formula & symmetry & system & functional & remark & result & experimental value \\
\hline
AlAs7 & P2_12_12_1 & - & r²SCAN+rVV10 & - & cell volume per atom 25.8 Å³ per atom & - \\
ScSbTe & P4/nmm & - & r²SCAN+rVV10 & - & density 6.45 g/cc; E_compound − E_competing phases 53 meV per atom; E_coh 4.17 eV per atom; Fermi-level density of states 0.17 per eV per atom & - \\
Be2CrTe3 & P42/mmc & - & HSE06 hybrid DFT & - & computed minimum direct energy gap 2.26 eV & - \\
Na15Sc2Se3 & R-3m & - & r2SCAN meta-GGA & - & ΔEf -0.54 eV per atom & - \\
GeSb2 & P-3m1 & (01-11) surface & r²SCAN+rVV10 & - & work function Φ 4.30 eV & - \\
Co8Pt & P-31m & - & r2SCAN meta-GGA & - & maximum on-site magnetic moment 2.01 Bohr magnetons; saturation magnetization 1.75 T; abs(P(EF)) 71 %; energy gain of the FM state over the most stable alternative spin configuration 93 meV per magnetic atom & - \\
rhodonite (manganese metasilicate) & P-1 & - & r²SCAN+U & - & density 3.74 g/cc; E_compound − E_competing phases -4 meV per atom & density 3.57 g/cm³ (rhodonite, single crystal, natural gem crystals, specific gravity) \\
CuMoNbO6 & Cm & - & r2SCAN meta-GGA & without LO-TO splitting & highest phonon wavenumber at q = 0 (without LO–TO splitting) 877 cm-1 & - \\
BaF8Kr & P422 & - & r²SCAN+rVV10 & - & total magnetic moment per atom 0.00 μB per atom & - \\
BeCl2HK & Pnma & - & r2SCAN meta-GGA & - & total magnetic moment per atom 0.00 μB per atom & - \\
CaCo3O12Ti4 & R3 & - & r²SCAN+U, with HSE06's ε∞ & - & wavenumber of the highest vibrational mode at the Brillouin zone center with TO–LO splitting 802 cm-1; highest principal index of refraction 2.37 & - \\
Cd3Se4Zn & P-43m & - & AMSET without the carriers' screening of phonons (r²SCAN's bands fitted to HSE06's, with spin-orbit coupling) & - & μe (AMSET, 600 K) 161 cm²/(V s); peak n-type thermoelectric power factor S²σ at 600 K from AMSET 3.9 μW/(cm K²); n-type Seebeck coefficient S (10¹⁹ cm⁻³, 600 K, AMSET) -143 uV/K; peak dimensionless figure of merit for electron carriers at 600 K with an assumed phonon thermal conductivity κph 0.20; electron mobility μe at 600 K along the second-highest-mobility axis (AMSET) 161 cm²/(V s); intrinsic electron–polar-phonon scattering rate at 600 K 78.4 per ps & - \\